We ran hybrid DFT (HSE06) on rhombohedral Ba₃Sc₄O₉ [No. 148] and found that its calculated band gap is 5.26 eV.
We ran hybrid DFT (HSE06) on orthorhombic Be₂HgSSe₂ [No. 36] and found that its calculated band gap is 2.94 eV.
When orthorhombic MnFeGe [No. 59] (biaxially strained by +2.4% in the (001) plane) is calculated with DFT (r2SCAN), the calculated band gap is 0.00 eV.
We ran hybrid DFT (HSE06) on Gd2S3-type Y₂O₃ and found that its calculated band gap is 4.33 eV. In the lab, Y2O3 (Ia-3) shows a band gap of 5.6 eV (approximate value).
When Sr2AuP [R3m] (on the lattice of Ba2AuP) is calculated with hybrid DFT (HSE06), the calculated band gap is 1.43 eV.
When Sr2Pt4Ga3Al [P-4m2] (+2% uniaxial strain along [001]) is calculated with DFT (PBEsol), the calculated band gap is 0.00 eV.
We ran hybrid DFT (HSE06) on monoclinic MgGaSiN₃ [No. 9] (+2% biaxial strain in (001), no Poisson relaxation) and found that its calculated band gap is 4.56 eV.
When tetragonal Bi₃S₃Se₂ [No. 139] is calculated with DFT (LDA), the calculated band gap is 0.00 eV.